complex of one oxygen vacancy and one added fluorine atom near the boundary between an amorphous Al2O3 film and bixbyite-phase In2O3(001), d_int = 5.2 Å (in a-Al2O3, from interface #1) by HISS (remark: one site in one model; a nearby site is lower; a lower state of another sort isn't counted; a lower structure may be missing; includes a wider rearrangement of the stack; not checked against measurements) => energy released on capturing an isolated fluorine atom from vacuum (EF − EV = 0 in bixbyite In2O3) 4.70 eV, BE w.r.t. free F atom (positive = bound, midgap EF in bixbyite In2O3) 6.47 eV
bare W(110) versus amorphous Si3N4 with 4.3 NH2 and 4.3 NH per nm², initial uptake of MoCl5 after the inhibitor iodoethane (100 Pa; a full layer wherever it stays), precursor at 10 Pa by transition-state theory on r2SCAN+rVV10 (no better than guessing on published processes) (remark: this method missed its lab check on sticking probabilities; first steps on ideal surfaces, not a film's selectivity; one patch of a glass that a learned potential made; the slab has a lower form; this approach missed its lab check on selectivity; uptake on Si3N4 may be too high; uptake on W(110) is rough) => lg of the substrate-to-substrate uptake rate ratio, W(110) divided by Si3N4, T = 250 °C 0.0, lg of the substrate-to-substrate uptake rate ratio, W(110) divided by Si3N4, T = 400 °C -0.2
RuO(CH2CHCH2)* → RuO* + CH2CHCH2* on Ru(0001) by optB88-vdW//rev-vdW-DF2 (remark: this method puts whole depositions too far uphill) => reaction energy E_rxn, non-interacting separate adsorbates 0.22 eV
Ge(111) surface with each topmost Ge atom bonded to one H atom, etch step (*Ge)SiHF2 + H2O(g) → *GeH + SiHF2(OH)(g) (H2O breaking the last Si-Ge back bond), 1.25 nm² surface cell by HSE06-D3(BJ)//r2SCAN+rVV10 (remark: its k-points omit Γ, so the gap may be too wide) => theoretical Eg of the thin slab before reaction, surface states included 1.82 eV, E_HOMO − E_vac of the slab before reaction -5.07 eV, slab conduction band minimum (CBM) including surface states, relative to vacuum, before reaction -3.26 eV, theoretical energy gap Eg of the thin slab with its surface states at the transition state 1.78 eV, theoretical band gap Eg of the thin slab after reaction (surface states included, any gas-phase product removed) 1.82 eV, E_HOMO of the reacted slab (E_vac = 0, any gas product removed) -4.87 eV
a-In–Ga–Zn–O with cation ratio In:Ga:Zn = 1:3:6, O atom (neighbours Ga at 1.85 Å (which has 4 O), Zn at 1.93 Å (4 O), Zn at 1.96 Å (4 O); 2.81 Å from the defect) at interstitial H (charge -1; as H on metal; nearest metals Ga at 1.6 Å, Ga at 2.3 Å, Zn at 2.6 Å, Zn at 3.1 Å and Zn at 3.3 Å) by HSE06 on r2SCAN geometries (remark: such values missed their lab check; a learned potential made the glass; usually not the lowest form at this charge) => ¹⁷O quadrupole coupling C_Q (eQV_zz/h) 2.95 MHz, electric-field-gradient (EFG) asymmetry η 0.22
AlN, vacancy on the aluminum sublattice, charge 0, spin 3/2, about C3v symmetry, nucleus: Al with 4 N at 1.89 to 1.91 Å, 5.94 Å from the atom with the most spin by HSE06 hybrid DFT (remark: the isotropic part lacks core polarization) => isotropic component of the aluminum-27 hyperfine interaction 1.00 MHz, ²⁷Al anisotropic hyperfine constant b (A∥ = a + 2b) 0.13 MHz
Cl on O's site in amorphous InGaZnO4 (cooled at 270 K/ps), mean over sites, Fermi level at the conduction band minimum, against ½Cl2 and ½O2 by HSE06 hybrid DFT (remark: a learned potential made the glass; not checked against measurements; some of its traps are shallow in r2SCAN, and may ionise in a larger cell) => defect formation energy, q = -1 2.89 eV
N at the Σ9 (114)[1-10] symmetric tilt boundary in body-centred cubic Mo, interstitial segregant, 1.19 atoms/nm² of boundary by r2SCAN + Landauer transport (remark: this method missed its lab check on pure metals' clean boundaries) => excess specific resistance relative to the clean boundary 0.003 fΩ m², Sharvin-corrected specific resistance 0.894 fΩ m², mean electron reflection probability 52.4 %, areal Landauer conductance 0.5857 ×10¹⁵ S/m²
cubic Rh (Fm-3m), freestanding 1.1-nm-thick (111)-oriented thin film, 5 atomic planes, ordered array of 8 H adatoms per nm² on the upper surface by PBEsol on rescaled r2SCAN geometries (remark: not checked against measurements) => surface binding energy per adsorbed H atom with respect to ½ H2 (negative if favourable, not ZPE-corrected) -0.74 eV
gaseous ZnCp2 by PBE0-D3(BJ) => dipole moment 1.67 D, ε_HOMO -5.94 eV, theoretical ε_LUMO − ε_HOMO 5.37 eV, vibrational zero-point energy 435.8 kJ/mol, S⦵(298 K) 433 J/(mol K), harmonic IR peak position of the most intense band 810 cm-1
gas-phase dissociative ionization e⁻ + MoCl2(OEt) → MoCl(OEt) + Cl⁺ + 2 e⁻ by r2SCAN-D4//ωB97X-D3(BJ) (remark: not checked against measurements) => thermochemical onset at 0 K 17.32 eV
amorphous In-Ga-Zn oxide (In:Ga:Zn = 2:3:1), O vacancy (charge +1; the missing O was bonded to 1 In, 1 Ga and 1 Zn; nearest metals Ga at 1.7 Å, Zn at 2.0 Å, In at 2.1 Å, In at 3.2 Å and Zn at 3.5 Å) by r2SCAN meta-GGA (remark: not checked against measurements; a learned potential made the glass; this form is never the stable one in HSE06) => second-moment width √M2 of the full In, Ga and H ESR hyperfine envelope 555.2 mT, root-mean-square width of the entire electron spin resonance spectrum arising from indium, gallium and hydrogen hyperfine interactions (neglecting the nucleus that broadens it most) 27.7 mT, spin PR (fraction of the ~170-atom supercell) 0.029
the gas-phase dissociation La(iPr-fmd)2 → La(iPr-fmd) + iPr-fmd, iPr-fmd: N,N'-diisopropylformamidinato by PBE0-D3(BJ)//ωB97X-D3(BJ) (remark: not checked against measurements; a ground state's spin is unsure) => ΔE_diss(0 K) 4.78 eV
a-Y2O3, one H2O molecule, site of lowest insertion energy in one supercell, nearest atom of the unperturbed glass 2.21 Å from its center, tightest contact H–O 1.43 Å by PBE0-D3(BJ) on r2SCAN+rVV10 geometries (remark: not checked against measurements; a learned potential made the glass; for the intact gas, which may also react with the glass) => insertion energy (from the gas phase, negative when bound) -1.15 eV
gaseous Mo(CO)5 by PBE0-D3(BJ) => closest Mo-C separation between the central atom and its ligands 1.924 Å, d_max(Mo-C), center to ligand 2.046 Å, IAO charge on the central Mo 0.24 e, net Bader charge on the Mo center 1.26 e
β-N4Si3 (P63/m), niobium substitutional on silicon, M_tot = 0 μ_B at q = +1, M_tot = 1 μ_B at q = 0 by DD-r2SCAN => ΔQ in the one-dimensional configuration coordinate diagram (+1/0) 1.23 amu^½ Å, largest atomic displacement between the +1 and 0 charge states 0.10 Å